compound & system & theory & remark & quadrupole coupling C_Q of ⁷¹Ga [MHz] & field-gradient asymmetry η \\
\hline
amorphous InGaZnO₄ quenched at 3 K/ps & Ga atom (bonded to 4 O; 3.08 Å from the defect) at interstitial H (charge -1; as a hydroxyl; nearest metals Ga at 2.4 Å, In at 2.6 Å, Ga at 2.7 Å, Ga at 2.9 Å and Zn at 3.1 Å) & r²SCAN & such values missed their lab check; a learned potential made the glass; metals trap two of the electrons, and in HSE06 such forms are almost never as stable as charge +1 & 20.8 & 0.86 \\